Simulation summary

Crystal & Case & Theory & Remark & Reactant E_ad (negative for exothermic adsorption) [eV] & Reaction energy with reactants and products at infinite separation [eV] & Overall reaction energy at the most favourable site found (isolated reactants → isolated products) [eV] & Reaction energy from isolated reactants to adsorbed products (before desorption) [eV] & Energy cost of releasing the product molecule from the surface into the gas phase [eV] \\
\hline
(101) surface of α-cristobalite SiO2 with 4.9 Q³ silanols per nm² & reaction Sn-O-H* + Sn(NMe2)4 → Sn-O-Sn(NMe2)3* + HNMe2 (next cycle's ligand exchange; following O-H* + SnCl4 → O-SnCl3* + HCl and then O-SnCl3* + H2O → O-SnCl2(OH)* + HCl and then O-SnCl2(OH)* + H2O → O-SnCl(OH)2* + HCl and then O-SnCl(OH)2* + H2O → O-Sn(OH)3* + HCl; the grafted Sn is bonded to one O and one OH of the surface), simulation box cross-sectional area: 1.63 nm2 & r²SCAN+rVV10 & not checked against measurements; the starting surface has a lower form & -2.19 & -1.37 & -1.61 & -2.79 & 1.42 \\